DFT results

monoclinic intermetallic La2NiAu2 (space group C2/m)
functional: vdW-DF3-opt2
density of states within about 0.2 eV of the Fermi level: 0.586 states/eV per atom